zinc-blende ZnTe (space group F-43m), interstitial Al diffusion, singly positive by DFT (r2SCAN) → migration barrier for 3D percolation 1.14 eV
wurtzite ZnO, interstitial Si diffusion, net charge +4 by RPA+ on r²SCAN's orbitals (remark: this method missed its lab check) → migration energy within the (0 0 1) plane 2.64 eV
hexagonal BN (space group P63/mmc), interstitial Cl diffusion, singly negative by DFT (r2SCAN) → migration barrier within the (0 0 1) plane 0.24 eV
AlAs, Zn migration by the vacancy mechanism, zinc-blende, on Al's site, paired with a vacancy of Al, charge -4 by RPA+ on HSE06's orbitals (remark: The guest and the vacancy have formal charges of one sign, so they may repel, and be kept together only by the definition; this method missed its lab check) → migration energy E_m for 3D transport 1.78 eV
wurtzite AlN, interstitial Cr diffusion, net charge 0 by RPA+ on r²SCAN's orbitals (remark: At the highest saddle the closed shell isn't the lowest electronic state; If the spin changes on the way, to 4 unpaired electrons, the barrier in r2SCAN could be as low as 1.31 eV; If the spin changes on the way, to 4 unpaired electrons, the barrier in HSE06 could be as low as 1.23 eV; If the spin changes on the way, to 2 unpaired electrons, the barrier in r2SCAN in the smaller cell could be as low as 1.58 eV; this method missed its lab check) → migration energy within the (0 0 1) plane 2.72 eV
zinc-blende GaAs (space group F-43m), migration of the Se_As–V_As pair, doubly negative by hybrid DFT (HSE06) → migration barrier for 3D percolation 3.08 eV, energy of the highest saddle point for an impurity jump 2.96 eV
In6IrO12 (space group R-3), O migration by the vacancy mechanism, charge: -2, path: the easiest by HSE06 on a learned potential's paths → activation barrier for hopping 1.02 eV
bcc Mo (space group Im-3m), migration of the Cu_Mo–V_Mo pair by DFT (r2SCAN) → migration barrier for 3D percolation 1.45 eV, energy of the highest saddle point for an impurity jump 0.60 eV, E_a for diffusion 4.33 eV, vacancy formation energy 3.07 eV, solute-vacancy binding energy (positive = attractive) 0.19 eV
α-quartz SiO2 (space group P3221), interstitial Na diffusion, singly positive by hybrid DFT (HSE06) → energy barrier for migration along [0 0 1] 0.12 eV
rutile TiO2 (space group P42/mnm), migration of the F_O–V_O pair, triply positive by hybrid DFT (HSE06) (remark: The guest and the vacancy have formal charges of one sign, so they may repel, and be kept together only by the definition) → migration barrier for 3D percolation 1.34 eV, energy of the highest saddle point for an impurity jump 0.89 eV
zinc-blende BAs (space group F-43m), migration of the Ti_B–V_B pair, doubly negative by hybrid DFT (HSE06) (remark: In r2SCAN, at the lowest form, the triplet lies only +0.22 eV from the closed shell before it relaxes, and it has a path only in the smaller cell) → migration barrier for 3D percolation 3.83 eV
Al2O3, He migration by the interstitial mechanism, θ-phase, charge 0 by hybrid DFT (HSE06) (remark: this method missed its lab check) → migration energy barrier in the [0 1 0] direction 0.81 eV